Simulation summary

C-N bond scission in adsorbed CN to give C* + N* on Al/Ru-terminated RuAl(110) | rev-vdW-DF2 (remark: the surface itself rearranges) | C-N distance in the transition state (breaking bond) 1.74 Å | magnitude of the transition state's imaginary frequency (rigid slab) 299 cm-1 | net Bader charge on the adsorbate in the transition state -2.20 e | zero-point correction to the forward barrier -0.04 eV